Hf2N (P-3m1) by r²SCAN => bulk modulus 189 GPa